Simulation summary

Within Boltzmann equation in r2SCAN, with Ge's mass set to 118.7, MgAl2GeN4 in I-42m (temperature: 300, mass of: Ge, mass: 118.7) is found to have a relative coherence contribution to the lattice thermal conductivity at 300 K (BTE, r2SCAN, one element's mass changed) of 0.15 %, a 4-phonon to total scattering rate ratio τ_4ph⁻¹/τ_tot⁻¹ for heat-carrying modes with one element's mass rescaled (phonon BTE, r2SCAN, 300 K) of 1.4 %, a κ-weighted median phonon MFP at 300 K with mass substitution on one element (Boltzmann transport, r2SCAN meta-GGA) of 304.4 nm, a κph,a (300 K, r2SCAN BTE, modified mass for one atomic species) of 79.17 W m⁻¹ K⁻¹, a phonon thermal conductivity along the b axis at T = 300 K from r²SCAN Boltzmann transport calculations with the mass of one atomic species modified of 79.17 W m⁻¹ K⁻¹ and a κph ∥ c (300 K, phonon BTE, DFT-r2SCAN, modified mass for one element) of 73.90 W m⁻¹ K⁻¹.
KWSbO6 in Ima2, No. 46 (temperature: 300, mass of: K, mass: 204.4) was studied in Boltzmann equation in r2SCAN, with K's mass set to 204.4, where its relative coherence contribution to the lattice thermal conductivity at 300 K (BTE, r2SCAN, one element's mass changed) equals 19.23 %, its 4-phonon to total scattering rate ratio τ_4ph⁻¹/τ_tot⁻¹ for heat-carrying modes with one element's mass rescaled (phonon BTE, r2SCAN, 300 K) equals 9.0 %, its κ-weighted median phonon MFP at 300 K with mass substitution on one element (Boltzmann transport, r2SCAN meta-GGA) equals 3.9 nm, its κph,a (300 K, r2SCAN BTE, modified mass for one atomic species) equals 2.18 W m⁻¹ K⁻¹, its phonon thermal conductivity along the b axis at T = 300 K from r²SCAN Boltzmann transport calculations with the mass of one atomic species modified equals 1.86 W m⁻¹ K⁻¹ and its κph ∥ c (300 K, phonon BTE, DFT-r2SCAN, modified mass for one element) equals 1.60 W m⁻¹ K⁻¹.
Within Boltzmann equation in r2SCAN+rVV10, with Zn's mass set to 24.3, ZnSnAsP in I2_12_12_1, No. 24 (temperature: 300, mass of: Zn, mass: 24.3) is found to have a relative coherence contribution to the lattice thermal conductivity at 300 K (BTE, r2SCAN, one element's mass changed) of 0.42 %, a 4-phonon to total scattering rate ratio τ_4ph⁻¹/τ_tot⁻¹ for heat-carrying modes with one element's mass rescaled (phonon BTE, r2SCAN, 300 K) of 8.1 %, a κ-weighted median phonon MFP at 300 K with mass substitution on one element (Boltzmann transport, r2SCAN meta-GGA) of 290.8 nm, a κph,a (300 K, r2SCAN BTE, modified mass for one atomic species) of 18.27 W m⁻¹ K⁻¹, a phonon thermal conductivity along the b axis at T = 300 K from r²SCAN Boltzmann transport calculations with the mass of one atomic species modified of 18.95 W m⁻¹ K⁻¹ and a κph ∥ c (300 K, phonon BTE, DFT-r2SCAN, modified mass for one element) of 16.91 W m⁻¹ K⁻¹.
Within Boltzmann equation in r2SCAN, with Ba's mass set to 40.1, BaLu2O4 in Pnma, No. 62 (temperature: 300, grain: 20, mass of: Ba, mass: 40.1) is found to have a relative coherence contribution to the lattice thermal conductivity at 300 K (BTE, r2SCAN, one element's mass changed) of 5.27 %, a 4-phonon to total scattering rate ratio τ_4ph⁻¹/τ_tot⁻¹ for heat-carrying modes with one element's mass rescaled (phonon BTE, r2SCAN, 300 K) of 4.3 %, a κ-weighted median phonon MFP at 300 K with mass substitution on one element (Boltzmann transport, r2SCAN meta-GGA) of 34.8 nm, a κph,a (300 K, r2SCAN BTE, modified mass for one atomic species) of 5.26 W m⁻¹ K⁻¹, a phonon thermal conductivity along the b axis at T = 300 K from r²SCAN Boltzmann transport calculations with the mass of one atomic species modified of 11.69 W m⁻¹ K⁻¹ and a κph ∥ c (300 K, phonon BTE, DFT-r2SCAN, modified mass for one element) of 4.28 W m⁻¹ K⁻¹.
Within Boltzmann equation in r2SCAN+rVV10, with Cd's mass set to 24.3, MgCd2ZnTe4 in I-4, No. 82 (temperature: 300, mass of: Cd, mass: 24.3) is found to have a relative coherence contribution to the lattice thermal conductivity at 300 K (BTE, r2SCAN, one element's mass changed) of 1.21 %, a 4-phonon to total scattering rate ratio τ_4ph⁻¹/τ_tot⁻¹ for heat-carrying modes with one element's mass rescaled (phonon BTE, r2SCAN, 300 K) of 23.1 %, a κ-weighted median phonon MFP at 300 K with mass substitution on one element (Boltzmann transport, r2SCAN meta-GGA) of 231.8 nm, a κph,a (300 K, r2SCAN BTE, modified mass for one atomic species) of 8.43 W m⁻¹ K⁻¹, a phonon thermal conductivity along the b axis at T = 300 K from r²SCAN Boltzmann transport calculations with the mass of one atomic species modified of 8.43 W m⁻¹ K⁻¹ and a κph ∥ c (300 K, phonon BTE, DFT-r2SCAN, modified mass for one element) of 7.95 W m⁻¹ K⁻¹.
HfW2O8 in C2/m, No. 12 (temperature: 300, mass of: W, mass: 96.0) was studied in Boltzmann equation in r2SCAN+rVV10, with W's mass set to 96, where its relative coherence contribution to the lattice thermal conductivity at 300 K (BTE, r2SCAN, one element's mass changed) equals 9.55 %, its 4-phonon to total scattering rate ratio τ_4ph⁻¹/τ_tot⁻¹ for heat-carrying modes with one element's mass rescaled (phonon BTE, r2SCAN, 300 K) equals 13.1 %, its κ-weighted median phonon MFP at 300 K with mass substitution on one element (Boltzmann transport, r2SCAN meta-GGA) equals 21.2 nm, its κph,a (300 K, r2SCAN BTE, modified mass for one atomic species) equals 4.06 W m⁻¹ K⁻¹, its phonon thermal conductivity along the b axis at T = 300 K from r²SCAN Boltzmann transport calculations with the mass of one atomic species modified equals 4.65 W m⁻¹ K⁻¹ and its κph ∥ c (300 K, phonon BTE, DFT-r2SCAN, modified mass for one element) equals 2.14 W m⁻¹ K⁻¹.
NdPtI in P-3m1, No. 164 (temperature: 300, mass of: Pt, mass: 58.7) was studied in Boltzmann equation in r2SCAN+rVV10, with Pt's mass set to 58.7, where its relative coherence contribution to the lattice thermal conductivity at 300 K (BTE, r2SCAN, one element's mass changed) equals 7.00 %, its 4-phonon to total scattering rate ratio τ_4ph⁻¹/τ_tot⁻¹ for heat-carrying modes with one element's mass rescaled (phonon BTE, r2SCAN, 300 K) equals 9.0 %, its κ-weighted median phonon MFP at 300 K with mass substitution on one element (Boltzmann transport, r2SCAN meta-GGA) equals 9.9 nm, its κph,a (300 K, r2SCAN BTE, modified mass for one atomic species) equals 2.59 W m⁻¹ K⁻¹, its phonon thermal conductivity along the b axis at T = 300 K from r²SCAN Boltzmann transport calculations with the mass of one atomic species modified equals 2.59 W m⁻¹ K⁻¹ and its κph ∥ c (300 K, phonon BTE, DFT-r2SCAN, modified mass for one element) equals 0.61 W m⁻¹ K⁻¹.
Within Boltzmann equation in r2SCAN, with Cd's mass set to 65.4, CdZn4Te5 in I-4, No. 82 (temperature: 300, mass of: Cd, mass: 65.4) is found to have a relative coherence contribution to the lattice thermal conductivity at 300 K (BTE, r2SCAN, one element's mass changed) of 1.12 %, a 4-phonon to total scattering rate ratio τ_4ph⁻¹/τ_tot⁻¹ for heat-carrying modes with one element's mass rescaled (phonon BTE, r2SCAN, 300 K) of 18.1 %, a κ-weighted median phonon MFP at 300 K with mass substitution on one element (Boltzmann transport, r2SCAN meta-GGA) of 337.7 nm, a κph,a (300 K, r2SCAN BTE, modified mass for one atomic species) of 12.19 W m⁻¹ K⁻¹, a phonon thermal conductivity along the b axis at T = 300 K from r²SCAN Boltzmann transport calculations with the mass of one atomic species modified of 12.19 W m⁻¹ K⁻¹ and a κph ∥ c (300 K, phonon BTE, DFT-r2SCAN, modified mass for one element) of 11.62 W m⁻¹ K⁻¹.
Within Boltzmann equation in r2SCAN+rVV10, with Hg's mass set to 24.3, Mg2HgTe3 in Imm2, No. 44 (temperature: 300, mass of: Hg, mass: 24.3) is found to have a relative coherence contribution to the lattice thermal conductivity at 300 K (BTE, r2SCAN, one element's mass changed) of 2.69 %, a 4-phonon to total scattering rate ratio τ_4ph⁻¹/τ_tot⁻¹ for heat-carrying modes with one element's mass rescaled (phonon BTE, r2SCAN, 300 K) of 31.0 %, a κ-weighted median phonon MFP at 300 K with mass substitution on one element (Boltzmann transport, r2SCAN meta-GGA) of 102.2 nm, a κph,a (300 K, r2SCAN BTE, modified mass for one atomic species) of 4.43 W m⁻¹ K⁻¹, a phonon thermal conductivity along the b axis at T = 300 K from r²SCAN Boltzmann transport calculations with the mass of one atomic species modified of 3.38 W m⁻¹ K⁻¹ and a κph ∥ c (300 K, phonon BTE, DFT-r2SCAN, modified mass for one element) of 3.69 W m⁻¹ K⁻¹.
MgBeTe2 in I-42d (temperature: 300, mass of: Mg, mass: 9.0) was studied in Boltzmann equation in r2SCAN, with Mg's mass set to 9, where its relative coherence contribution to the lattice thermal conductivity at 300 K (BTE, r2SCAN, one element's mass changed) equals 0.83 %, its 4-phonon to total scattering rate ratio τ_4ph⁻¹/τ_tot⁻¹ for heat-carrying modes with one element's mass rescaled (phonon BTE, r2SCAN, 300 K) equals 7.9 %, its κ-weighted median phonon MFP at 300 K with mass substitution on one element (Boltzmann transport, r2SCAN meta-GGA) equals 148.1 nm, its κph,a (300 K, r2SCAN BTE, modified mass for one atomic species) equals 16.77 W m⁻¹ K⁻¹, its phonon thermal conductivity along the b axis at T = 300 K from r²SCAN Boltzmann transport calculations with the mass of one atomic species modified equals 16.77 W m⁻¹ K⁻¹ and its κph ∥ c (300 K, phonon BTE, DFT-r2SCAN, modified mass for one element) equals 15.74 W m⁻¹ K⁻¹.
InAl3N4 in Cm, No. 8 (temperature: 300, mass of: In, mass: 27.0) was studied in Boltzmann equation in r2SCAN, with In's mass set to 27, where its relative coherence contribution to the lattice thermal conductivity at 300 K (BTE, r2SCAN, one element's mass changed) equals 0.09 %, its 4-phonon to total scattering rate ratio τ_4ph⁻¹/τ_tot⁻¹ for heat-carrying modes with one element's mass rescaled (phonon BTE, r2SCAN, 300 K) equals 2.4 %, its κ-weighted median phonon MFP at 300 K with mass substitution on one element (Boltzmann transport, r2SCAN meta-GGA) equals 251.8 nm, its κph,a (300 K, r2SCAN BTE, modified mass for one atomic species) equals 104.30 W m⁻¹ K⁻¹, its phonon thermal conductivity along the b axis at T = 300 K from r²SCAN Boltzmann transport calculations with the mass of one atomic species modified equals 144.79 W m⁻¹ K⁻¹ and its κph ∥ c (300 K, phonon BTE, DFT-r2SCAN, modified mass for one element) equals 110.28 W m⁻¹ K⁻¹.
Mg2InAsN4 in Pmn2_1, No. 31 (temperature: 300, mass of: As, mass: 31.0) was studied in Boltzmann equation in r2SCAN, with As's mass set to 31, where its relative coherence contribution to the lattice thermal conductivity at 300 K (BTE, r2SCAN, one element's mass changed) equals 0.49 %, its 4-phonon to total scattering rate ratio τ_4ph⁻¹/τ_tot⁻¹ for heat-carrying modes with one element's mass rescaled (phonon BTE, r2SCAN, 300 K) equals 2.5 %, its κ-weighted median phonon MFP at 300 K with mass substitution on one element (Boltzmann transport, r2SCAN meta-GGA) equals 438.4 nm, its κph,a (300 K, r2SCAN BTE, modified mass for one atomic species) equals 37.94 W m⁻¹ K⁻¹, its phonon thermal conductivity along the b axis at T = 300 K from r²SCAN Boltzmann transport calculations with the mass of one atomic species modified equals 30.00 W m⁻¹ K⁻¹ and its κph ∥ c (300 K, phonon BTE, DFT-r2SCAN, modified mass for one element) equals 37.64 W m⁻¹ K⁻¹.